Calculated properties

Compound & Symmetry & Case & Theory & Remark & Result \\
\hline
Ag2Al & Cmmm & - & EAM (force field) & doubtful: it relaxed to a cell whose proportions differ from the given one's by over 8% & volume per atom 16.8 Å^3/atom \\
Hf2Co & I4/mcm & - & hybrid DFT (HSE06) & - & lowest ω_opt(Γ) (< 0 if imaginary) 72.01 cm^-1 \\
Fe3Co3Pt2 & Fmmm & -2.25% biaxial strain in (010), no Poisson relaxation & hybrid DFT (HSE06) & doubtful: the cells may be in different spin or electronic states, so their differences needn't come from the stated change & net magnetic moment μ 1.93 μB per atom \\
Au12In3Sn & P4/mmm & - & DFT (PBEsol) & without LO-TO splitting & ω_max(Γ) 138 cm^-1 \\
Al3BN2Sb2 & Pm & - & r²SCAN+D3(BJ) & - & mean distance between the Al site and its first-shell neighbors 1.938 Å \\
Ti2CdBr4 & C2/m & - & PET-OMat-S (machine-learned potential) & doubtful: it relaxed to a cell whose proportions differ from the given one's by over 8% & formation energy per atom -1.02 eV/atom \\
Ga4AsBi3 & P-43m & - & PET-MAD-S 1.6 (machine-learned potential) & - & formation energy per atom -0.09 eV/atom \\
WReS2Se2 & P3m1 & - & r²SCAN+D3(BJ) & - & calculated bandgap energy 0.00 eV \\
PtCd3 & I4/mmm & - & hybrid DFT (HSE06) & - & formation energy per atom -0.30 eV/atom \\
ordered Rb1.5K0.5HgPb & Pm & - & DFT (r2SCAN) & - & Debye temperature from elastic wave velocities 100.9 K \\
HfZr3Ti3Ga & P3m1 & - & DFT (PBEsol) & - & formation energy per atom -0.08 eV/atom \\
MgAlGaHfO6 & R3 & - & MACE-MPA-0 (machine-learned potential) & - & modulus of rigidity (Hill average) 80.21 GPa; isotropic Young's modulus in the Voigt–Reuss–Hill (VRH) scheme 206.8 GPa; elastic stiffness constant C11 313.8 GPa; elastic stiffness constant C12 135.4 GPa; elastic stiffness constant C13 84.95 GPa; elastic stiffness constant C33 254.1 GPa \\
K2HgSiTe4 & I-42m & ε_[001] = +0.75%, uniaxial & hybrid DFT (HSE06) & - & average transverse strain -0.125 % \\
AuSbTe2 & Cmmm & - & DFT (PBEsol) & - & volume per atom 26.1 Å^3/atom \\
ordered InP0.8Sb0.2 & R3m & - & AM05 & doubtful: it includes the strain energy of another functional's geometry & formation energy per atom -0.16 eV/atom \\
MoCo5 & Cmmm & +1.5% biaxial strain in the (100) plane & BEEF-vdW & - & net magnetic moment μ 0.88 μB per atom \\
TaTcIrAl & P42/mmc & - & DFT (r2SCAN) & - & theoretical density 13.90 g/cm^3; mean nearest-neighbour (NN) spacing 2.684 Å \\
C6H2Cl2O4 & P21/c & under biaxial strain of -1% in the (001) plane & HSE06+D3 & - & calculated Eg^dir 2.028 eV; strain energy per atom 0.304 meV/atom; mean in-plane stress σ∥ (positive = tensile) -0.223 GPa \\
IrMn3Ag2 & Pm & -3% biaxial strain in (001), no Poisson relaxation & PBEsol+DMFT & - & calculated bandgap energy 0.00 eV \\
C8H26Al2N4 & P-1 & - & revM06 & - & calculated Eg^dir 6.786 eV \\
Na2FeC5N6H4O3 & Pnnm & under biaxial strain of -3% in the (001) plane & DFT (PBEsol) & doubtful & hole effective mass mh* harmonically averaged over directions 5.229 m0 \\
In2Al3PAs4 & Imm2 & - & vdW-DF-cx & - & average electron effective mass 0.09 m0 \\
NbV4Rh5 & P4/mmm & ε_[100] = -1.2%, uniaxial & DFT (PBEsol) & - & electronic density of states near the Fermi level (within about 0.2 eV) 1.051 states/eV per atom; strain energy per atom 2.336 meV/atom; tension-positive uniaxial stress -4.538 GPa \\
tantalum digermanide & P6222 & - & DFT (r2SCAN) & - & formation energy per atom -0.19 eV/atom \\
SrZn2Sb2 & P-3m1 & - & rev-vdW-DF2 & - & electronic density of states near the Fermi level (within about 0.2 eV) 0.045 states/eV per atom \\
Hf3FeCo2 & P-3m1 & - & MACE-MPA-0 (machine-learned potential) & - & elastic stiffness constant C44 63.29 GPa; ν_VRH 0.307; vL (polycrystal) 4.235 km/s; transverse acoustic velocity vT in polycrystalline form 2.236 km/s; Debye temperature from elastic wave velocities 298.1 K \\
CaMnIrGe2 & I-4m2 & - & hybrid DFT (HSE06) & - & calculated bandgap energy 0.00 eV \\
BiAs7S12 & Pm & lattice parameters set to BiAs7Se12 values & rev-vdW-DF2 & - & calculated Eg^dir 0.626 eV \\
Sr2CdO3 & I4/mmm & - & DFT (r2SCAN) & - & modulus of rigidity (Hill average) 57.13 GPa; isotropic Young's modulus in the Voigt–Reuss–Hill (VRH) scheme 144.2 GPa; elastic stiffness constant C11 168.9 GPa; elastic stiffness constant C12 67.74 GPa; elastic stiffness constant C13 59.68 GPa \\
ordered Sc0.4In0.2Ga0.4N & P-1 & - & DFT (PBEsol) & - & volume per atom 10.9 Å^3/atom \\
TiRuPt2Si5 & P3m1 & - & LAK & - & electronic density of states near the Fermi level (within about 0.2 eV) 0.322 states/eV per atom \\
Mn6FeInO2 & Fm-3m & - & hybrid DFT (HSE06) & doubtful: it includes the strain energy of another functional's geometry & formation energy per atom -0.40 eV/atom \\